PBE predicts that the (010) face of GeSi3W2 in No. 38 (4.6 Å slab) has a mean nearest-neighbor separation of 2.571 Å, a slab thickness between the outermost nuclei of 3.185 Å and a minimum nearest-neighbour distance of 2.536 Å. PBEsol gives the (10-10) face of HfZr in No. 166 (5.4 Å slab) a mean nearest-neighbor separation of 2.938 Å, a slab thickness between the outermost nuclei of 4.106 Å and a minimum nearest-neighbour distance of 2.915 Å.